First-principles data

Crystal; Space group; System; Theory; Remark; Result; experimental value
W3MoSe6Te2; #25; -; PBE+D3(BJ); doubtful; direction-averaged hole mass m_h (harmonic mean) 1.044 m_e; -
InGa2N2Sb; #44; +1% biaxial strain in the (001) plane; GGA-PBEsol; -; computed bandgap energy 0.00 eV; -
CaFe2S4; #141; at 3 GPa; GGA-PBE; -; relative volume change -6.212 %; -
2H-SiGe; -; -; HSE06@PBE; -; computed bandgap energy 0.97 eV; Si0.5Ge0.5 (alloy, amorphous): optical gap 1.45 eV (film, hydrogenated a-Si,Ge:H, about 50 at.% Ge, glow discharge, Tauc plot)
In4GaP3Sb2; R3m; -1.5% biaxial strain in the (11-20) plane; GGA-PBEsol; -; "a-axis lattice constant 4.237 Å; unit-cell parameter c 52.08 Å; density 5.253 g/cm^3; avg. NN distance r_NN 2.553 Å; shortest center-to-vertex distance in the In coordination polyhedron 2.514 Å; maximum first-shell In–neighbour separation r_max 2.781 Å"; -
molybdenum(IV) telluride; -; 2D slab, -0.75% uniaxial strain in its plane, at right angles to a shortest lattice vector; LDA; -; work function 4.71 eV; -
Ag2PdSn; #6; -1% biaxial strain in the (100) plane; r²SCAN; -; "DOS within ~0.2 eV of E_F 0.339 states/eV per atom; E(ε) − E(0) 1.613 meV per atom; average in-plane stress (tensile positive) -1.462 GPa"; -
Zr2N2O; I4/mmm; -; GGA-PBEsol; doubtful; conduction-band effective mass 0.31 m_e; -